Calculated properties

Formula  Space group  System  Theory  Remark  Result
alpha-alumina  -  complex formed by a Cl-for-O substitution and a C-for-Al substitution (ClO–CAl), q = +2, point group C1  RPBE at r2SCAN's lattice  -  average distance between the defect C atom and 3 neighboring O atoms 1.300 Å
quartz (silica)  P3_221  complex formed by a Si monovacancy and a C-for-Si substitution (VSi–CSi), q = 0, point group C1  PBEsol at r2SCAN's lattice  may depend on the cell's size and k-points  average distance between the defect C atom and 3 neighboring O atoms 1.376 Å; shortest O–O bond length at the defect 1.394 Å